Task: estimate the MACE-MPA-0 (machine-learned potential) result for K₂AuAgO₄ [Amm2, No. 38].
Answer: bulk modulus 28 GPa

Task: estimate the SevenNet-0 (machine-learned potential) result for InGa₅PAs₅ [P1, No. 1].
Answer: bulk modulus 58 GPa

Q: What does DFT-HSE06 give for InAl₂GaP₃As [Pm, No. 6]?
A: The bulk modulus is 79 GPa.

Q: What does DFT-PBEsol give for PdNi4Cu4 [I4/mmm]?
A: The bulk modulus is 196 GPa.

Task: estimate the MACE-MPA-0 (machine-learned potential) result for Sc₄Mn₄SiGe₃ [Pm, No. 6] (remark: not the ground state).
Answer: bulk modulus 88 GPa

Q: What does EAM (force field) give for Ta5Mo [P-3m1]?
A: The bulk modulus is 203 GPa.

Q: What does DFT-PBEsol give for BeZnGe₂As₄ [I4̄, No. 82]?
A: The bulk modulus is 72 GPa.

Task: estimate the DFT-PBEsol result for Bi₂S₂Se [Immm, No. 71].
Answer: bulk modulus 40 GPa